Computed values

## L12 Cu₃Pt, +2% biaxial strain in the (110) plane, other dimensions held
DFT-LDA results
density of states within about 0.2 eV of the Fermi level: 0.452 states/eV per atom

## Hf₄MoTi (space group #38), at 8 GPa
HSE12s results
density of states within about 0.2 eV of the Fermi level: 0.779 states/eV per atom

## LiMoOP (space group #51), -2.4% biaxial strain in the (100) plane
revTPSS results
remark: doubtful: the k-mesh, or the interpolation on it, may be too coarse
density of states within about 0.2 eV of the Fermi level: 0.614 states/eV per atom

## C₃Si₂Ta (space group #156)
rev-vdW-DF2 results
density of states within about 0.2 eV of the Fermi level: 0.448 states/eV per atom

## Mo₈V (space group #139)
DFT-LDA results
density of states within about 0.2 eV of the Fermi level: 0.552 states/eV per atom

## AlB2N2Sb (space group P3m1)
OFR2 results
density of states within about 0.2 eV of the Fermi level: 0.146 states/eV per atom

## In4NSb3 (space group I222), at 4 GPa
DFT (PBEsol) results
remark: doubtful: the k-mesh, or the interpolation on it, may be too coarse
density of states within about 0.2 eV of the Fermi level: 0.470 states/eV per atom

## Co₂Ge₂Y (space group #139)
HSE06 hybrid DFT results
density of states within about 0.2 eV of the Fermi level: 0.232 states/eV per atom

## Y2Mo2C3 (space group C2/m)
BEEF-vdW results
density of states within about 0.2 eV of the Fermi level: 0.318 states/eV per atom

## Ag₃CuLaSi₂ (space group #38), -3% biaxial strain in the (001) plane
vdW-DF2 results
density of states within about 0.2 eV of the Fermi level: 0.326 states/eV per atom

## NiS2 (space group R-3m)
optB88-vdW results
density of states within about 0.2 eV of the Fermi level: 0.524 states/eV per atom
mean Fermi velocity: 3.206 10⁵ m/s

## Ga₃SnSr₂Zn₄ (space group #115), at 4 GPa
MN15-L results
density of states within about 0.2 eV of the Fermi level: 0.327 states/eV per atom

## CMo₂N₃Ta₂ (space group #156), -1% uniaxial strain along [0001]
SCAN results
density of states within about 0.2 eV of the Fermi level: 0.302 states/eV per atom

## CdZn₅ (space group #189)
vdW-DF-cx results
density of states within about 0.2 eV of the Fermi level: 0.314 states/eV per atom

## As₂BaCo₆ (space group #123), +2.4% biaxial strain in the (001) plane
DFT (PBEsol) results
density of states within about 0.2 eV of the Fermi level: 1.069 states/eV per atom
spin polarisation near the Fermi level: -33.68 %
largest spin moment on one atom: 1.779 μB
mean in-plane stress, positive in tension: 1.336 GPa

## CGeY₃ (space group #221)
DFT (PBEsol) results
density of states within about 0.2 eV of the Fermi level: 0.420 states/eV per atom

## Mg3TiRh4 (space group P4/mmm), +1.2% uniaxial strain along [001]
r2SCAN-L results
density of states within about 0.2 eV of the Fermi level: 0.392 states/eV per atom
uniaxial stress, positive in tension: 1.401 GPa

## Ga₅HfMoNi (space group #25)
WC results
density of states within about 0.2 eV of the Fermi level: 0.515 states/eV per atom

## Co₄Fe₃Sn (space group #123)
DFT (PBEsol) results
density of states within about 0.2 eV of the Fermi level: 0.900 states/eV per atom
spin polarisation near the Fermi level: -59.51 %
largest spin moment on one atom: 2.770 μB
magnetocrystalline anisotropy (positive for an easy axis): -0.013 meV/atom
magnetocrystalline anisotropy per volume (positive for an easy axis): -0.174 MJ/m³
orbital moment of the most magnetic element: 0.061 μB

## silver difluoride (space group #71), +1.5% biaxial strain in the (010) plane
vdW-DF-cx results
density of states within about 0.2 eV of the Fermi level: 0.891 states/eV per atom
mean Fermi velocity: 1.512 10⁵ m/s
mean in-plane stress, positive in tension: 1.507 GPa

## Fe₃Nb (space group #221), on the lattice of VFe3
DFT (PBEsol) results
density of states within about 0.2 eV of the Fermi level: 1.041 states/eV per atom
mean Fermi velocity: 3.698 10⁵ m/s
spin polarisation near the Fermi level: -35.28 %
shear modulus (Hill average): 138.3 GPa
Young's modulus (Hill average): 369.2 GPa
elastic constant C11: 478.6 GPa

## NbRu2Fe (space group P4/mmm)
HSE06 hybrid DFT results
density of states within about 0.2 eV of the Fermi level: 0.251 states/eV per atom
spin polarisation near the Fermi level: -19.61 %
largest spin moment on one atom: 3.668 μB

## Nb4FeCu3 (space group P4/mmm)
optB88-vdW results
density of states within about 0.2 eV of the Fermi level: 1.050 states/eV per atom

## SeSnTe (space group #12), +1% biaxial strain in the (100) plane
OFR2 results
remark: doubtful: the average over energy may be far from the value at the Fermi level itself, and can even change the other way
density of states within about 0.2 eV of the Fermi level: 0.428 states/eV per atom